Simulation summary

Crystal & Space group & Functional & ΔE$_{mix}$ vs. P$\bar{3}$1m VZr$_2$S$_6$ and P$\bar{3}$1m VZr$_2$Se$_6$ [meV/atom] & Isotropic Poisson ratio (VRH) \\
\hline
Zr$_2$VSe$_5$S & Cm, No. 8 & rVV10 & 0.451 & 0.264 \\